Simulation summary

* periodic (110) heterostructure of alternating SrTiO3 and LaScO3 perovskite layers, alternating 1 and 1 cation planes, zero stress: r2SCAN+rVV10 (remark: not checked against measurements) formation energy relative to 0.5 perovskite SrTiO3 + 0.5 perovskite LaScO3 36.2 meV per formula unit